Within GW (G₀W₀@r²SCAN), RbPrSe2 (space group R-3m) (remark: 4f levels left out) is found to have a computed band gap of 3.46 eV. LiV2O4 (space group Fd-3m) was studied in r²SCAN+rVV10, where its computed band gap equals 0.00 eV. CsTlPb2F6 (space group Fm-3m) was studied in DFT-PBE, where its computed band gap equals 2.36 eV. Within evGW0, trigonal Rb2TiSb2S6 (space group No. 147) is found to have a computed band gap of 2.27 eV.